Compound & Space group & System & Method & Remark & Result \\
\hline
bare NiAl(110) surface & - & ordered monolayer of the sulfonic acid C8H18O3S (R-SO3H → RSO3* + ½ H2, R = octyl), Γ = 3.46 molecules nm⁻², 2/cell & rev-vdW-DF2 & this kind of calculation missed its lab check & d_SAM (top uncoated-surface atom to top adsorbate atom, excl. H) 9.8 Å \\
vacancy on the Ga site near the interface of SiO2 on both polar surfaces of GaN & - & in GaN, 0.6 Å from interface 1 (GaN (0001), Ga face, against SiO2), 3 N + 1 O neighbours & TASK & one site in one model; one charge is only metastable; includes a wider rearrangement of the stack; the carrier is trapped on other atoms nearby; the same calculation in HSE06 missed its lab check & ε(+2/+1) − E_VBM, GaN -0.11 eV \\
reaction of Si(GeH3)3–GeH3 (model compound for SiGe) with HF and the H3O⁺ ion that cleaves the Si–Ge linkage in water & - & 3 more waters included explicitly, 1 mol dm⁻³ etchant with its components already associated, proceeds directly with no adduct & PBE0-D3(BJ)/SMD//B3LYP-D4 & this method missed its lab check; ωB97M-V's barriers for Ge and SiGe are far above those from measured etch rates & ΔG‡ at 25 °C (maximum rise in G from the reactants or any prior minimum) 155.1 kJ mol⁻¹; log10 of the pseudo-first-order Eyring rate constant per bond in s⁻¹ at 25 °C and 1 mol/L preassociated etchant -14.4 \\
Ru(OH)Cl3···H2O precursor complex on the gas-phase protolysis pathway to Ru(OH)2Cl2 + HCl & - & multiplicity = 1 & PBE0-D3(BJ)//ωB97X-D3(BJ) & not checked against measurements & ΔH_298 with respect to the isolated reactants -83.1 kJ mol⁻¹ \\
TiSi2 & Cmcm & Mn on Si's site, the lowest of the inequivalent sites, rich limits set by the pure elements or spontaneous vacancies, ignoring other compounds & RPBE on r2SCAN geometries & not checked against measurements & heat of solution of bulk manganese at the Ti-rich limit -0.24 eV; heat of solution of bulk manganese at the Si-rich limit 0.45 eV \\
distorted, bare (100) slab of cubic TaN & - & W atom (in C12H30N4W; bonded to 4 N, and to N of the surface) of reacted W(NtBu)2(NMe2)2 (split into C10H24N3W (on N and Ta) and C2H6N (on Ta)), surface coverage 0.65 nm⁻² & r2SCAN on r2SCAN+rVV10 geometries & the thin slab distorts; the surface is metastable, as it has a lower form; other products may be lower & Q_Bader of W (ground state) 1.60 e; final-state partial charge on W from Bader analysis, including the charge of the core hole 1.24 e; adsorbate Bader electron gain in the core-hole state (overstates charge transfer) 1.07 \\
polar orthorhombic (Pca21) HfO2 with Ti on 12.5% of the cation sites & - & (001) epitaxial film, biaxial strain of +2%, alloy modelled by one Hf28Ti4O64 SQS, spatially uniform switching by oxygen transit through the metal planes, via Pbcm & DFT-LDA & the same calculation in r2SCAN+rVV10 missed its lab check; real films switch at far lower fields & intrinsic coercive field from the maximum slope of the switching path, forward 15.4 MV/cm; intrinsic switching field from the maximum slope of the energy path, backward 15.5 MV/cm \\
a-In–Ga–Zn–O with cation ratio In:Ga:Zn = 2:1:1 & - & metal atom (of those within 4 Å) whose 1s level changes most at an O vacancy (charge +2) & LAK ΔSCF on r2SCAN geometries & not checked against measurements; a learned potential made the glass; without the cell's charged background, about 0.2 eV higher per unit of positive charge; some sites include a lasting rearrangement of the glass & In 3d binding energy minus its mean value in the defect-free film (averaged over 17 In sites) 0.41 eV; minimum In 3d core-level shift (CLS) across 17 In sites, referenced to the mean In binding energy in the defect-free film -0.81 eV; highest In 3d core-level shift among 17 In sites, relative to the mean In 3d binding energy of the defect-free film 0.81 eV; In 3d BE shift vs. the defect-free film's In mean (average of the 9 sites with 5 O as bonded neighbors) 0.40 eV \\
amorphous In-Zn-O with In:Zn = 2:1 & - & O atom (bonded to 2 In and 1 Zn; 3.33 Å from the defect) at an O vacancy (charge +2; the missing O was bonded to 2 In and 2 Zn; nearest metals Zn at 2.0 Å, In at 2.2 Å, Zn at 2.3 Å, In at 2.4 Å and In at 3.6 Å) & r2SCAN meta-GGA & not checked against measurements; a learned potential made the glass; includes a lasting rearrangement of the glass; without the cell's charged background, about 0.2 eV higher per unit of positive charge; with the core hole its sign may differ & initial-state contribution to the O 1s binding energy shift from the average over O atoms in the defect-free film -0.20 eV; initial-state O 1s core-level shift (CLS) from the same atom's binding energy in the pristine structure 0.03 eV \\
reaction Sc(Me-amd)Cp2* → Sc(cyclo[CCHCHCHCH])(Me-amd)(Cp)* + H* on Al/Sc-terminated Al3Sc(111) precovered with 2.5 CH3CH(CH2)CH3 per nm² & - & 2.03 nm² cell, Me-amd: N,N'-dimethylacetamidinate & RPBE//rev-vdW-DF2 & any barrier to entering the layer is left out & TS energy vs. gas-phase reactant 2.72 eV \\
Mn substituting for Al at the IrAl(110)/Ta-terminated WC-type TaN(0001) coincidence interface & - & 1.14 nm² of interface per solute atom, surface cell ratio 9:16, relative rotation 5.9°, residual TaN strain -0.4% / -4.2% & RPBE & not checked against measurements; an idealized interface, with no sites tried inside the TaN & impurity segregation energy at the most favourable site with respect to a substitutional lattice site in bulk IrAl (negative = exothermic) 0.02 eV \\
CaF2 & Fm-3m & O on F's site next to O on F's site, in its lowest form at each charge & r2SCAN meta-GGA & not checked against measurements & relaxation volume of the defect with charge +2, electron chemical potential at the VBM 14.6 Å3; relaxation volume for q = +2, EF at the CBM 36.1 Å3 \\
bare GaN(10-10) surface & - & reacted RuO4 (split into O3Ru (on Ga and N) and O (on Ga)), surface coverage 1.01 nm⁻² & r2SCAN on r2SCAN+rVV10 geometries & other products may be lower & vacuum level with the adsorbate relative to that of the adsorbate-free surface 0.57 eV \\
monoclinic ZrO2 & P21/c & Sc on Zr's site, net spin 2 μB at charge +1 and 1 μB at charge 0, in a metastable form at charge 0 & HSE06 hybrid DFT & the same atoms are lower as another defect; the host also self-traps holes; such energies were too low in their lab check & vertical photoionization energy for hole emission from charge state +1 1.59 eV \\
amorphous Ga-Zn-O with Ga:Zn = 1:2 & - & Ga atom (with a share of the trapped electrons; neighbours O at 1.88, 1.95 and 1.97 Å; nearest metal Zn at 2.40 Å; 5.83 Å from the defect) at interstitial H (charge -1; as a hydroxyl; nearest metals Zn at 2.2 Å, Zn at 2.4 Å, Zn at 2.5 Å, Zn at 2.6 Å and Zn at 2.7 Å) & HSE06 ΔSCF on r2SCAN geometries & not checked against measurements; a learned potential made the glass; metals trap two of the electrons, and in HSE06 such forms are almost never as stable as charge +1; includes a lasting rearrangement of the glass; without the cell's charged background, about 0.2 eV higher per unit of positive charge & Ga 2p XPS binding energy shift vs. the mean over Ga atoms in the defect-free film -0.56 eV \\
Si3N4 on the polar faces of GaN & - & Si atom (bonded to 4 N at 1.70 to 1.80 Å; 1.8 Å from the defect's centre; 2.6 Å into the amorphous Si3N4 from the interface at the Ga face (0001) of GaN) at an N dangling bond (backed by two Si) (charge -1; 3.2 Å into the amorphous Si3N4 from the interface at the Ga face (0001) of GaN) in a stack & HSE06 ΔSCF & atoms' shifts narrowly missed their lab check; one small model of the interface; the defect has rebonded away from its first site; the frozen core made Si's shifts 12% too large in test molecules & Si 2p core-level shift with respect to the mean binding energy in the interior of a-Si3N4 without the defect -0.65 eV \\
hydroxyl-terminated wurtzite ZnO(0001) with bridging OH at a surface density of 5.6 nm⁻² & - & surface Zn atom (bonded to 4 O; 1.3 Å below the adsorbate-free surface's top heavy atom) beside intact adsorbed trisilylamine, surface coverage 0.92 nm⁻² & PBEsol ΔSCF on r2SCAN+rVV10 geometries & its lab check passed, but had no case like this; the slab has an unscreened polarization field; the slab's own field lowers the top's lines by roughly 0.2 eV against the substrate's; at best metastable, as a reacted form is lower; a bond of the surface opens & Zn 2p3/2 chemical shift referenced to the substrate's own Zn 2p3/2 line 0.20 eV \\
amorphous In-Zn-O with In:Zn = 5:1 & - & O atom (of a hydroxyl; neighbours Zn at 1.91 Å (which has 5 O), In at 2.10 Å (5 O); H at 1.005 Å; 1.0 Å from the defect) at interstitial H (charge -1; as a hydroxyl; nearest metals Zn at 2.3 Å, Zn at 2.6 Å, In at 2.7 Å, In at 2.7 Å and In at 3.0 Å) & r2SCAN ΔSCF & a learned potential made the glass; it may ionize in a larger cell; metals trap two of the electrons, and in HSE06 such forms are almost never as stable as charge +1; includes a lasting rearrangement of the glass; without the cell's charged background, about 0.2 eV higher per unit of positive charge & O 1s XPS binding energy shift vs. the mean over O atoms in the defect-free film 0.94 eV \\
oxygen vacancy near the a-La2O3/a-HfO2 interface & - & 5.8 Å from interface 2 in a-La2O3, coordinated by 4 La & HSE06 hybrid DFT & one site in one model; this method missed its lab check & Fermi-contact term A_iso for La-139, atom of highest spin density, q = +1 351.1 MHz \\
sigma-5 (210)[001] symmetric tilt grain boundary in fcc Au with B impurity & - & solute coverage of one atom per 0.76 nm² & GGA-PBEsol & the same calculation in r2SCAN missed its lab check & E_seg at the most stable segregation site, relative to an interstitial site in bulk Au (negative if bound) -0.82 eV \\
a regular Si-O bond near the interface of orthorhombic HfO2(100) on amorphous SiO2 & - & 0.6 Å into the amorphous SiO2 from interface 1, total charge 0, reaction: among the atoms of Si-O + H2O, a step that breaks Hf-O, Hf-O and O-H and forms Hf-O and O-H & r2SCAN+rVV10 + transition-state theory with a kT/h prefactor & one path at one site in one model; a more direct path may be much lower; not checked against measurements & log10 of the ZPE-corrected forward rate constant in s⁻¹ at 125 °C -9.5; log10 of the ZPE-corrected forward rate constant in s⁻¹ at 400 °C -0.1; log10(k_rev/s⁻¹) with zero-point energy correction at 125 °C 9.3; log10(k_rev/s⁻¹) with zero-point energy correction at 400 °C 11.0 \\
bare W(110) & - & band of the antisymmetric Ru-C stretch of CH2 bonded to C and Ru (mixed with the skeletal bend at C bonded to three C and Ru; torsion of CH3 bonded to C; 2 modes per cell) at the reacting site after the step Ru(dmbd)(CO)3 → Ru(dmbd)(CO)2* + CO* (dmbd = 2,3-dimethylbutadiene), 1.1 nm² cell & GGA-PBEsol & not checked against measurements; the product may have lower forms & per-cell infrared absorption intensity for light polarized normal to the surface 0.2 km/mol \\
ZnTe & - & point defect Bi_Zn, using elemental reference phases for the atomic chemical potentials & rev-vdW-DF2 with HSE06 band edges & not checked against measurements & midgap formation energy 2.20 eV; favoured charge state with the Fermi energy at the middle of the band gap 1 e \\
isolated Li adatom on free-standing 1H-phase monolayer MoS2 with one S vacancy in the top surface, strained biaxially by +6% (tensile) & - & - & HSE06+rVV10 on r2SCAN+rVV10 geometries & not checked against measurements & energy barrier for penetration through the sheet from above, measured from the landing site 1.08 eV; Eb(bottom→top) through the sheet, referenced to the landing site 1.43 eV \\